Calculated properties

With r²SCAN, we obtain for a Zn atom (bonded to 4 O; 1.68 Å from the defect) at an O vacancy (charge 0; the missing O was bonded to 2 In, 1 Ga and 1 Zn; nearest metals Zn at 1.7 Å, Ga at 1.7 Å, In at 2.6 Å, In at 3.0 Å and In at 3.7 Å) in amorphous In-Ga-Zn oxide (In:Ga:Zn = 3:2:1) (remark: not checked against measurements; a learned potential made the glass; with the core hole its sign may differ) an initial-state Zn 1s binding-energy shift (relative to its element's mean in the defect-free film) of 0.88 eV and an initial-state Zn 1s binding-energy shift (relative to the same atom without the defect) of 0.63 eV.